DFT results

Formula & Space group & Theory & Remark & ΔH_mix relative to Sc4CS3 (Cmmm) and Lu4CS3 (Cmmm) [meV per atom] \\
\hline
Lu2Sc2CS3 & Cmmm & TM & doubtful: it includes the strain energy of another functional's geometry & 24.54 \\